Simulation summary

- monoclinic HfO2 (P21/c), interstitial O, net spin 0 μB at charge 0 and 1 μB at charge -1: DD-r²SCAN (remark: a lower electronic state was found; one charge is never the lowest (negative U); one vibration describes it poorly; the host also self-traps holes; such barriers missed their lab check, and real ones can be far lower) classical thermal barrier for hole capture from the 1D configuration-coordinate model, starting charge state -1 0.01 eV
- wurtzite gallium mononitride (P6_3mc), Ge_N defect, total spin moment of 3 μB in the +2 charge state and 2 μB in the +1 charge state, with a metastable structure in the +1 charge state: DFT (r2SCAN) (remark: the carrier changes its orbital on the way; from an extrapolated curve; such barriers missed their lab check, and real ones can be far lower) classical electron-capture energy barrier from the crossing of the configuration-coordinate curves, initial charge +2 0.95 eV
- 4H-carborundum (P6_3mc), H_i defect, N↑ − N↓ equivalent to 0 μB at q = +1 and 1 μB at q = 0: DD-r²SCAN (remark: one charge is never the lowest (negative U); one vibration describes it poorly; such barriers missed their lab check, and real ones can be far lower) classical thermal barrier for hole capture from the 1D configuration-coordinate model, starting charge state 0 0.03 eV
- β-trisilicon tetranitride, Bi_Si defect, N↑ − N↓ equivalent to 0 μB at q = +1 and 1 μB at q = 0: DD-r²SCAN (remark: one charge is never the lowest (negative U); such barriers missed their lab check, and real ones can be far lower) classical thermal barrier for hole capture from the 1D configuration-coordinate model, starting charge state 0 1.06 eV, non-radiative hole-capture barrier by Marcus theory, starting from charge state 0 0.82 eV
- zinc blende indium monophosphide, V_In defect, N↑ − N↓ equivalent to 1 μB at q = -2 and 0 μB at q = -3: DFT (r2SCAN) (remark: such barriers missed their lab check, and real ones can be far lower) classical electron-capture energy barrier from the crossing of the configuration-coordinate curves, initial charge -2 0.00 eV
- diamond cubic elemental silicon, Mn_Si defect, N↑ − N↓ equivalent to 3 μB at q = 0 and 4 μB at q = -1: DD-r²SCAN (remark: may be a broken-symmetry spin state; from an extrapolated curve; such barriers missed their lab check, and real ones can be far lower) classical electron-capture energy barrier from the crossing of the configuration-coordinate curves, initial charge 0 0.45 eV, classical thermal barrier for hole capture from the 1D configuration-coordinate model, starting charge state -1 0.75 eV
- α-quartz SiO2 (P3221), P on O's site, net spin 1 μB at charge +2 and 2 μB at charge +1, in a metastable form at charge +1: DFT (r2SCAN) (remark: it has rearranged away from the named sites; a lower electronic state was found; the carrier changes its orbital on the way; one vibration describes it poorly; from an extrapolated curve; such barriers missed their lab check, and real ones can be far lower) classical electron-capture energy barrier from the crossing of the configuration-coordinate curves, initial charge +2 0.81 eV, classical thermal barrier for hole capture from the 1D configuration-coordinate model, starting charge state +1 0.06 eV
- diamond-cubic Ge (Fd-3m), Hg on Ge's site, net spin 1 μB at charge -1 and 0 μB at charge -2: DFT (r2SCAN) (remark: the carrier changes its orbital on the way; depends on the cell's size; from an extrapolated curve; such barriers missed their lab check, and real ones can be far lower) classical thermal barrier for hole capture from the 1D configuration-coordinate model, starting charge state -2 0.63 eV